Simulation summary

crystal & system & method & remark & electron-impact total ionization cross section (TICS) at 70 eV [Å²] & electron-impact total ionization cross section (TICS) at 100 eV [Å²] & electron-impact total ionization cross section (TICS) at 200 eV [Å²] & electron-impact total ionization cross section (TICS) at 500 eV [Å²] & electron-impact total ionization cross section (TICS) at 1000 eV [Å²] \\
\hline
gaseous GeH(OMe)2 & name: hydridodimethoxogermanium & binary-encounter-Bethe (BEB) theory on Hartree-Fock orbitals with an ωB97M-V threshold & not checked against measurements & 11.8 & 11.7 & 9.49 & 5.67 & 3.46 \\